Calculated properties

compound & space group & theory & V/N [A^3/atom] \\
\hline
Mo$_{2}$SeTe$_{3}$ & P3m1, no. 156 & PBE+D3(BJ) & 23.0 \\